Calculated properties

According to HSE, BaMgPt2O6 (No. 12) has a computed smallest valence-to-conduction band separation at the same k-point of 4.01 eV.
According to r2SCAN, of the electrons alone, at long wavelengths, MgAl3GeN5 (No. 20) has a linear birefringence of 0.038 and a real part of the refractive index of 2.111.
At the r2SCAN+U level, Mg4NiO5 (No. 194) shows a shear modulus of elasticity of 125 GPa and a Young's modulus of 303 GPa.
According to r2SCANh, Bi2Ti3O9 (No. 9) has a high-frequency relative permittivity of 5.82, a frequency of the softest optical mode at the Brillouin-zone center of 45 1/cm and a highest Γ-point phonon frequency including LO–TO splitting of 1046 1/cm.
At the r2SCAN+rVV10 level, PdBi4 (Im-3m) shows a formation energy from the elements of 0.06 eV/atom.
At the r²SCAN level, Y2BiO (No. 129) shows a formation energy from the elements of -2.13 eV/atom.
According to r²SCAN, TlBaLaSi3O9 (P-1) has a low-frequency dielectric constant of 12.5.
At the r²SCAN level, the (150) surface of LaSnBi (Cmcm) shows a work function of 3.83 eV.